Simulation summary

When Hf<sub>4</sub>C<sub>2</sub>N (F222) is calculated with PET-OMat-S (machine-learned potential), the energy of mixing from Hf4N3 and Hf4C3 in the I4/mmm structure is -24.23 meV/atom.